Simulation summary

Q: What does LDA give for Br substituting for As in SC16 GaAs [No. 205] (1/16 substitution)?
A: The calculated energy separation between the highest filled and lowest empty states is 0.051 eV.

Q: What does LDA give for AsBa2Bi2Mg4Sb [Cm] (remark: doubtful: it includes the strain energy of another functional's geometry)?
A: The mixing energy relative to BaMg2SbBi and BaMg2AsBi in the P3m1 structure is 3.268 meV atom⁻¹.

Task: estimate the r2SCAN+rVV10 result for the point defect Bi_{Zr} in Co2Si2Zr [I4/mmm] (1 in 5).
Answer: DOS near EF (about ±0.4 eV) 0.527 states/eV per atom

Task: estimate the r2SCAN+rVV10 result for the point defect Cu_{Ge} in thortveitite-type Ge2O7Sc2 (1 in 8).
Answer: total spin magnetic moment of the cell 1 μB and highest spin moment of any atom 0.402 μB

Task: estimate the HSE06 result for the neutral point defect V_{Ag} (11-fold site) in Ag3Au2La4 [P-3m1] (36-atom cell).
Answer: DOS near EF (about ±0.4 eV) 0.607 states/eV per atom

Q: What does r2SCAN+SOC give for As4Ca3Zn2 [C2/m] (remark: doubtful: it includes the strain energy of another functional's geometry)?
A: The E_f is -1.00 eV/atom.

Task: estimate the PBEsol result for the point defect Al_{Ga} in CoGaHfNi [F-43m] (1 in 8).
Answer: DOS near EF (about ±0.4 eV) 0.795 states/eV per atom, total spin magnetic moment of the cell 0.725 μB and highest spin moment of any atom 0.076 μB

Q: What does PBEsol give for the neutral point defect Ba_{i} in BaIrO6Pd [P312] (27-atom cell) (remark: doubtful: the run may have ended in a false, metastable or unconverged electronic or spin state)?
A: The calculated maximum gap around the Fermi energy is 0.701 eV and the calculated energy separation between the highest filled and lowest empty states is 0.000 eV.

Task: estimate the r2SCAN result for the (110) Se4V3 surface [C2/m] (6.4 Å film) (remark: not the ground state).
Answer: surface energy γ 0.76 J m⁻²

Task: estimate the PBEsol result for the neutral point defect V_{Nb} (site 3 of 5) in ordered NbAs0.375P0.625 [Cmm2] (32-atom cell, from the pure elements).
Answer: ΔEf 4.88 eV

Task: estimate the HSE06 result for the (100) Hg5S2Se2Te surface [I-4m2] (4.3 Å film).
Answer: calculated bandgap 1.59 eV

Task: estimate the OFR2 result for the neutral point defect Pd_{i} in Ca2Pd9Zr [P4/mmm] (24-atom cell).
Answer: DOS near EF (about ±0.4 eV) 0.637 states/eV per atom

Task: estimate the r2SCAN result for the point defect La_{Sc} in Mg2ScZn [I4/mmm] (1 in 10).
Answer: substitution energy 0.26 eV

Q: What does HSE06 give for Bi3Mg4Rb [P4/mmm]?
A: The calculated maximum gap around the Fermi energy is 1.020 eV and the calculated energy separation between the highest filled and lowest empty states is 1.020 eV.

Q: What does PBEsol give for Sc4Pd2Ag [R-3m] (remark: without LO-TO splitting)?
A: The maximum zone-center phonon frequency (no LO-TO splitting) is 235 1/cm.

Q: What does r2SCAN give for the (100) Co5Fe2Ge surface [Pbam] (9.7 Å film)?
A: The surface energy γ is 2.20 J m⁻².